First-principles data

r²SCAN+rVV10 run on orthorhombic SnNaK2As2 in Ibam finished: ΔE_f = -0.50 eV atom⁻¹
r²SCAN+U run on trigonal Mo2CeTlO8 in P-3m1 finished: mean Tl Bader volume = 29.8 Å³, mean Ce Bader volume = 19.0 Å³, mean Mo Bader volume = 11.4 Å³, mean O Bader volume = 19.8 Å³
r2SCAN run on orthorhombic In2AuAg3 in Cmmm finished: average QTAIM charge of Ag = -0.08 e, average QTAIM charge of Au = -0.62 e, average QTAIM charge of In = 0.43 e
r2SCAN run on orthorhombic Zn3CaSi in Imma finished: density of states at the Fermi level = 0.28 per eV per atom
r2SCAN run on La3Ag2Ga3 in Cmcm finished: density of states at the Fermi level = 0.69 per eV per atom
r²SCAN+rVV10 run on Tl2AgNpBr8 in P2/m finished: ΔE_f = -1.01 eV atom⁻¹
r2SCAN run on Ca8Mg2Pd in C2/m finished: plasma energy = 3.10 eV, RMS Fermi velocity = 3.57 ×10⁵ m/s, figure of merit ρ_0λ = 20.0 ×10⁻¹⁶ Ω m², ω_p,min = 3.03 eV, largest intraband plasma frequency = 3.15 eV, product of resistivity and electron mean free path along the most favourable axis = 18.8 ×10⁻¹⁶ Ω m²
r2SCAN run on rhombohedral Ag3YF6 in R-3c finished: hole effective mass along the c axis = 2.2 mₑ